DFT results

formula & case & functional & remark & core-level Ir 4f7/2 binding energy (from the Fermi level, calibrated to one measured line) [eV] & core-level Ir 4f7/2 binding-energy shift (relative to the substrate's own line) [eV] & initial-state part of the Ir 4f7/2 shift (relative to the substrate's own line) [eV] & final-state (screening) part of the Ir 4f7/2 shift (relative to the substrate's own line) [eV] \\
\hline
bare Ir(111) & surface Ir atom (bonded to 9 Ir, and to C of the adsorbate; 0.1 Å above the adsorbate-free surface's top heavy atom) beside intact adsorbed acetylacetone (enol), coverage 0.98 per nm² & r2SCAN ΔSCF on r2SCAN+rVV10 geometries & its lab check passed, but had no case like this & 60.38 & -0.43 & -0.54 & 0.11 \\